With optB86b-vdW, we obtain for hafnium zirconium selenide (HfZr5Se6) [P-62m] an average volume per atom of 22.5 Å^3/atom.
With DFT (r2SCAN), we obtain for lead tin sulfide (Pb3SnS4) [Pmn21] a heat of formation of -0.61 eV/atom.
With DFT (r2SCAN), we obtain for sodium copper nitride (Na5CuN2) [I4/mmm] (uniaxially strained by +1% along [001]) an average volume per atom of 23.1 Å^3/atom.
Calculations on Mg2Pb3S3Se2 [Imm2] with MACE-MPA-0 (machine-learned potential) yield a minimum optical phonon frequency ω_min at the Γ point (imaginary modes negative) of -119.6 cm-1.
Calculations on the Mn-In compound Mn2In [Cmcm] with DFT (r2SCAN) (remark: not the ground state; doubtful: it relaxed to a cell whose proportions differ from the given one's by over 8%) yield a heat of formation of 0.01 eV/atom.
Calculations on Al7P3As3Sb [Imm2] with PET-OMAD-S (machine-learned potential) yield a minimum optical phonon frequency ω_min at the Γ point (imaginary modes negative) of 51.65 cm-1.
With PBEsol+D3(BJ), we obtain for La2AgAuO4 [P-1] (+2% uniaxial strain along [010]) an electron effective mass m* of 0.63 m_e.
Calculations on HfSn2 [Cmcm] with DFT (PBEsol) yield a D(E) averaged from about 0.2 eV below to about 0.2 eV above E_F of 0.364 states/eV per atom.
Calculations on HfSeTe [I212121] with PET-OMat-S (machine-learned potential) yield an average volume per atom of 38.5 Å^3/atom.
With DFT (PBEsol), we obtain for zirconium titanium chromium nitride (Zr2TiCrN4) [Imma] a D(E) averaged from about 0.4 eV below to about 0.4 eV above E_F of 0.444 states/eV per atom, a near-E_F spin polarization of -2.14 % and a maximum local spin moment of 1.686 μB.
Calculations on MgSrS2O8 [R-3] with hybrid DFT (HSE06) yield an electron effective mass m* of 0.48 m_e.
With BEEF-vdW, we obtain for the V-Mn-Co compound V6MnCo [Pm-3] a D(E) averaged from about 0.2 eV below to about 0.2 eV above E_F of 0.984 states/eV per atom.